Computed values

| Formula | Case | Theory | Remark | Net Bader charge on the adsorbate [e] | Work function change on adsorption [eV] | Highest harmonic wavenumber of the adsorbate [cm-1] |
|---|---|---|---|---|---|---|
| NH3 adsorbed on Ru(10-15) precovered with 1.2 dmpd per nm² | 1.69 nm² cell, dmpd: 2,4-dimethylpentadienyl | rev-vdW-DF2 | - | 0.11 | -0.31 | 3434 |
| SiH$_3$ on Si-terminated C54 TiSi$_2$(111) with 5.9 preadsorbed I atoms per nm² | surface cell area 1.36 nm² | rev-vdW-DF2 | the surface itself rearranges; the layer has a lower arrangement that the search missed | -0.41 | 0.02 | 2096 |